Computed values

Calculations on a metal with a share of the trapped electrons at an O vacancy (charge 0) in a-In–Ga–Zn–O with cation ratio In:Ga:Zn = 3:2:1 with HSE06 ΔSCF on r2SCAN geometries (remark: not checked against measurements; a learned potential made the glass; some sites may ionize in a larger cell; some sites aren't minima in HSE06; some sites include a lasting rearrangement of the glass) yield an In 3d binding energy minus its mean value in the defect-free film (averaged over 28 In sites) of -0.46 eV, a minimum In 3d core-level binding-energy shift over 28 In sites (relative to the In mean in the defect-free film) of -1.20 eV, a highest indium 3d binding-energy shift among the 28 sites occupied by indium, with that element's mean in the defect-free film taken as zero of 0.22 eV, a 1-standard-deviation spread of the In 3d XPS chemical shift over the 28 sites at which that atom is indium of 0.32 eV, an In 3d core-level shift (CLS) averaged over the 5 sites with 3 O as bonded neighbours and referenced to the mean In binding energy in the defect-free film of -0.42 eV and an In 3d core-level shift (CLS) averaged over the 14 sites with 4 O as bonded neighbours and referenced to the mean In binding energy in the defect-free film of -0.48 eV.
With HSE06 ΔSCF on r2SCAN geometries, we obtain for an In atom (with a share of the trapped electrons; neighbours O at 2.15, 2.17, 2.35 and 2.47 Å; nearest metal Zn at 2.82 Å; 6.72 Å from the defect) at interstitial H (charge -1; as a hydroxyl; nearest metals Zn at 2.5 Å, In at 2.5 Å, Zn at 2.5 Å, In at 2.9 Å and Zn at 3.1 Å) in amorphous indium-zinc oxide (2:1 In:Zn) (remark: not checked against measurements; a learned potential made the glass; it may ionize in a larger cell; metals trap two of the electrons, and in HSE06 such forms are almost never as stable as charge +1; without the cell's charged background, about 0.2 eV higher per unit of positive charge) an E$_B$(In 3d) − ⟨E$_B$(In 3d, defect-free film)⟩ of -0.82 eV.
With HSE06 ΔSCF on r2SCAN geometries, we obtain for an In atom (neighbours O at 2.05, 2.06, 2.13, 2.24 and 2.25 Å; nearest metal In at 3.10 Å; 3.58 Å from the defect) at an O vacancy (charge +2; the missing O was bonded to 2 In and 1 Ga; nearest metals Ga at 1.3 Å, In at 2.4 Å, In at 2.5 Å, Zn at 2.9 Å and In at 3.3 Å) in a-In–Ga–Zn–O with cation ratio In:Ga:Zn = 10:1:1 (remark: not checked against measurements; a learned potential made the glass; includes a lasting rearrangement of the glass; without the cell's charged background, about 0.2 eV higher per unit of positive charge) an E$_B$(In 3d) − ⟨E$_B$(In 3d, defect-free film)⟩ of -0.19 eV.
Calculations on an In atom (neighbours O at 2.12, 2.14, 2.15, 2.26 and 2.29 Å; H at 1.87 Å; nearest metal Zn at 2.86 Å; 1.87 Å from the defect) at an O vacancy holding one H (charge -1; as H on metal; the missing O was bonded to 3 In and 1 Zn; nearest metals In at 1.8 Å, In at 2.1 Å, Zn at 2.2 Å, In at 2.3 Å and Ga at 3.2 Å) in amorphous In-Ga-Zn oxide (In:Ga:Zn = 2:1:1) with r2SCAN ΔSCF (remark: not checked against measurements; a learned potential made the glass; it may ionize in a larger cell; metals trap two of the electrons, and in HSE06 such forms are almost never as stable as charge +1; without the cell's charged background, about 0.2 eV higher per unit of positive charge) yield an E$_B$(In 3d) − ⟨E$_B$(In 3d, defect-free film)⟩ of -0.57 eV.
Calculations on an In atom (neighbours O at 2.09, 2.13, 2.18, 2.18 and 2.18 Å; H at 1.87 Å; nearest metal In at 3.13 Å; 1.87 Å from the defect) at an O vacancy with one H 3.7 Å away (charge -1; as H on metal; the missing O was bonded to 3 In; the metals nearest to the vacant site are In at 1.9 Å, In at 2.0 Å, In at 2.4 Å, In at 2.7 Å and Zn at 4.0 Å) in amorphous indium-zinc oxide (5:1 In:Zn) with HSE06 ΔSCF on r2SCAN geometries (remark: not checked against measurements; a learned potential made the glass; the structure isn't a minimum in HSE06; it may ionize in a larger cell; metals trap two of the electrons, and in HSE06 such forms are almost never as stable as charge +1; without the cell's charged background, about 0.2 eV higher per unit of positive charge) yield an E$_B$(In 3d) − ⟨E$_B$(In 3d, defect-free film)⟩ of -0.66 eV.
With r2SCAN ΔSCF on HSE06 geometries, we obtain for an In atom (bonded to 4 O at 2.12 to 2.18 Å and 1 N at 2.14 Å; bonded to the added N; 0.9 Å into the amorphous InGaZnO4 from the interface) at an O vacancy with added NH (charge 0; 1.6 Å into the amorphous InGaZnO4 from the interface) in a stack of amorphous SiO$_2$ film on amorphous InGaZnO$_4$ (remark: atoms' shifts narrowly missed their lab check; one small model of the interface) an indium 3d binding energy minus its average over the interior of the amorphous InGaZnO$_4$ lacking the defect of 0.76 eV.
With LAK ΔSCF on r2SCAN geometries, we obtain for an In atom (with a share of the trapped electrons; neighbours O at 2.10, 2.17, 2.24 and 2.29 Å; nearest metal In at 2.92 Å; 1.67 Å from the defect) at an O vacancy with one H 4.1 Å away (charge -1; as H on metal; the missing O was bonded to 3 In and 1 Ga; the metals nearest to the vacant site are In at 1.6 Å, In at 1.7 Å, In at 2.5 Å, In at 3.3 Å and In at 3.4 Å) in a-In–Ga–Zn–O with cation ratio In:Ga:Zn = 4:1:1 (remark: not checked against measurements; a learned potential made the glass; it may ionize in a larger cell; metals trap two of the electrons, and in HSE06 such forms are almost never as stable as charge +1; without the cell's charged background, about 0.2 eV higher per unit of positive charge) an E$_B$(In 3d) − ⟨E$_B$(In 3d, defect-free film)⟩ of -0.61 eV.
With r2SCAN ΔSCF, we obtain for an In atom (neighbours O at 2.09, 2.13, 2.16 and 2.19 Å; H at 1.84 Å; nearest metal In at 3.19 Å; 1.84 Å from the defect) at an O vacancy with one H 2.5 Å away (charge -1; as H on metal; the missing O was bonded to 3 In; the metals nearest to the vacant site are In at 1.7 Å, In at 2.0 Å, In at 2.5 Å, In at 3.3 Å and In at 4.0 Å) in non-crystalline In$_2$O$_3$ (remark: not checked against measurements; a learned potential made the glass; it may ionize in a larger cell; metals trap two of the electrons, and in HSE06 such forms are almost never as stable as charge +1; without the cell's charged background, about 0.2 eV higher per unit of positive charge) an E$_B$(In 3d) − ⟨E$_B$(In 3d, defect-free film)⟩ of 0.04 eV.
With PBEsol ΔSCF on HSE06 geometries, we obtain for an In atom (bonded to 5 O at 2.11 to 2.47 Å and 1 N at 2.17 Å; bonded to the added N; 0.6 Å into the amorphous Al2O3 from the interface) at an O vacancy with added N (charge +4; spin moment 1 μB; 1.5 Å into the amorphous Al2O3 from the interface) in a stack of amorphous Al$_2$O$_3$ film on amorphous InGaZnO$_4$ (remark: atoms' shifts narrowly missed their lab check; one small model of the interface; the mean of any spin-split line; includes a wider rearrangement of the stack; an unsure alignment; atoms move off their sites; the band offset between the layers probably has the wrong sign) an indium 3d binding energy minus its average over the interior of the amorphous InGaZnO$_4$ lacking the defect of 0.65 eV.
Calculations on an In atom (bonded to 6 O at 2.09 to 2.41 Å; 3.0 Å from the defect's centre; 2.0 Å into the amorphous InGa3Zn2O8 from the interface) at a Ga vacancy with added H (charge -2; 3.0 Å into the amorphous InGa3Zn2O8 from the interface) in a stack of amorphous HfO$_2$ film on amorphous InGa$_3$Zn$_2$O$_8$ with r2SCAN ΔSCF on HSE06 geometries (remark: atoms' shifts narrowly missed their lab check; one small model of the interface; includes a wider rearrangement of the stack; an unsure alignment) yield an indium 3d binding energy minus its average over the interior of the amorphous InGa$_3$Zn$_2$O$_8$ lacking the defect of -0.40 eV.
Calculations on the metal atom (of those within 4 Å) whose 1s level changes most at interstitial H (charge +1) in amorphous InGaZnO4 of low density (5.53 g/cm³) with HSE06 ΔSCF on r2SCAN geometries (remark: not checked against measurements; a learned potential made the glass; without the cell's charged background, about 0.2 eV higher per unit of positive charge; some sites include a lasting rearrangement of the glass) yield a minimum In 3d core-level binding-energy shift over 12 In sites (relative to the In mean in the defect-free film) of -0.30 eV, a highest indium 3d binding-energy shift among the 12 sites occupied by indium, with that element's mean in the defect-free film taken as zero of 0.77 eV and an In 3d core-level shift (CLS) averaged over the 8 sites with 5 O as bonded neighbours and referenced to the mean In binding energy in the defect-free film of 0.43 eV.
Calculations on an In atom (neighbours O at 2.12, 2.15, 2.15, 2.18 and 2.34 Å; nearest metal Zn at 2.99 Å) in a-In–Ga–Zn–O with cation ratio In:Ga:Zn = 5:1:6 (no defects, quench #6) with LAK ΔSCF on r2SCAN geometries (remark: not checked against measurements; a learned potential made the glass) yield an E$_B$(In 3d) − ⟨E$_B$(In 3d, defect-free film)⟩ of -0.04 eV.